Computed values

* monoclinic sodium cuprate(III) (space group C2/m, No. 12): r2SCAN shifted to the HSE06 gap refractive index at 589 nm for light polarized at 11° to a 1.66, index of refraction at 589 nm for light polarized 43° from the c-axis 2.32, b-axis refractive index at 589 nm 2.69
* trigonal Zn3Pd2Ni (space group P-3m1, No. 164): DFT-r2SCAN maximum ρλ over the transport axes 9.51 ×10⁻¹⁶ Ω m²
* triclinic C2H4LiNaO5 (space group P-1, No. 2): r2SCAN+rVV10 shifted to the HSE06 gap refractive index at 589 nm for light polarized at 5° to a 1.40, refractive index at 589 nm in a direction 44° from the b axis 1.51, index of refraction at 589 nm for light polarized 24° from the c-axis 1.60
* trigonal RhNaCsCl6 (space group P312, No. 149): DFT-HSE06 largest unsigned sphere-projected magnetic moment among rhodium sites 0.68 μ_B